Computed values

## KNiS2 (C2/c), (001) surface, 5.1 Å film
GGA-PBE results
average nearest-neighbor distance ⟨d_NN⟩: 2.357 Å
height difference between the highest and lowest nuclei in the film: 3.434 Å
minimum distance between any two atoms: 2.051 Å

## InN (F-43m), (110) surface, 5.3 Å film
LDA results
remark: doubtful: it includes the strain energy of another functional's geometry
surface energy σ: 1.60 J m-2